We ran PBEsol on ordered CdS0.25Se0.25Te0.5 (Pm) and found that its shortest distance from S to its first shell of neighbours is 2.521 Å and its longest distance from S to its first shell of neighbours is 2.601 Å.
When TaMo3S7Te (Cm) is calculated with r2SCAN+D3(BJ), the shortest distance from S to its first shell of neighbours is 2.394 Å and the longest distance from S to its first shell of neighbours is 2.455 Å.
When ordered Sn0.5Ge0.5S (Cm) (+1.5% (001) biaxial strain, out-of-plane dimension fixed) is calculated with LDA (remark: doubtful), the shortest distance from S to its first shell of neighbours is 2.539 Å.
When ordered PtSSe0.5Te0.5 (Cm) is calculated with PBE+D3(BJ), the shortest distance from S to its first shell of neighbours is 2.389 Å and the longest distance from S to its first shell of neighbours is 2.488 Å.
When a sheet of In3GaSe3S (+1.2% biaxial strain in its plane) is calculated with LDA (remark: doubtful), the shortest distance from S to its first shell of neighbours is 2.332 Å.
When Hg3S2Se (C2) is calculated with PBE+D3(BJ), the shortest distance from S to its first shell of neighbours is 2.395 Å and the longest distance from S to its first shell of neighbours is 2.423 Å.
When Hf2ZrTiS8 (P2/m) is calculated with PBE+D3(BJ), the shortest distance from S to its first shell of neighbours is 2.445 Å and the longest distance from S to its first shell of neighbours is 2.545 Å.